Computed values

r2SCAN+rVV10 predicts that MeOH adsorbed on amorphous SiO2 with 4.1 OH per nm² (adsorbed as the whole molecule, 0.69 per square nanometre) (remark: one small patch, and a learned potential made the glass; the surface is metastable, as it has a lower form) has a shortest hydrogen bond (O-H···O, from the surface's H to the acceptor) of 1.61 Å, a largest change in C-O bond length on adsorption of 0.011 Å, a largest change in O-H bond length on adsorption of 0.011 Å and a largest change in C-H bond length on adsorption of -0.003 Å.